{"formula": "LaTh4N5 (lanthanum thorium nitride)", "sg": "I4/m, tetragonal", "case": "(310) slab", "xc": "r²SCAN+rVV10", "surface energy [J/m2]": 1.29}
{"formula": "MgW2O6", "sg": "Pmn21", "xc": "r²SCAN+U", "energy of formation [eV/atom]": -2.27}